DFT results

Task: estimate the r2SCAN result for K2ClI (P4/mmm).
Answer: volume per atom 38.7 A^3/atom

Q: What does SevenNet-l3i5 (machine-learned potential) give for PdPtCo2O4 (C2/m)?
A: The volume per atom is 10.8 A^3/atom.

Q: What does PBEsol give for Si5CGe4 (R3m) (+2% biaxial strain in the (0001) plane)?
A: The volume per atom is 19.6 A^3/atom.

Task: estimate the EAM (force field) result for PtAu (P4/mmm).
Answer: volume per atom 17.0 A^3/atom

Task: estimate the PET-OMAD-S (machine-learned potential) result for GeBiSbTe4 (I-4m2).
Answer: volume per atom 31.6 A^3/atom

Task: estimate the SevenNet-0 (machine-learned potential) result for Ga2NP (P3m1).
Answer: volume per atom 16.8 A^3/atom

Q: What does SevenNet-0+D3(BJ) (machine-learned potential) give for BaCaHf2O6 (I-42m)?
A: The volume per atom is 13.7 A^3/atom.

Task: estimate the PBE result for Zr3TaAl2C2 (P3m1) (-0.75% uniaxial strain parallel to [0001]).
Answer: volume per atom 16.5 A^3/atom